Computed values

formula; space group; system; method; remark; work function φ [eV]; measured
(10-10)-oriented α-ditantalum carbide surface; P-3m1, #164; 8.0-Å-thick slab; optB86b-vdW; -; 3.99; -
CdIn3; P63/mmc; (0001) surface, 8.1 Å film; DFT-PBE; -; 3.90; -
delafossite CuRhO2; R-3m; (10-10) surface, 5.4 Å film; PW91; -; 4.99; -
BiSbSeTe2; -; I atom occupying a Te lattice site (site 2 of 4) in a sheet, 1 out of 8; PBE+D3(BJ); doubtful; 4.09; -
(0 0 1)-oriented fcc indium metal surface; -; 16.4-Å-thick slab; DFT-PBEsol; -; 3.97; In (I4/mmm): work function = 4.16 eV
(1 1 0)-oriented TaCo2Al surface; P4/mmm, #123; 7.9-Å-thick slab; DFT-PBEsol; -; 4.57; -
(1 0 0)-oriented PtCu surface; C2/m, #12; 10.6-Å-thick slab; DFT (r2SCAN); -; 4.75; -
(10-10)-oriented hexagonal close-packed iridium surface; -; 14.3-Å-thick slab; DFT-PBE; -; 5.45; Ir (Fm-3m): work function = 5.67 eV (one particular crystal face)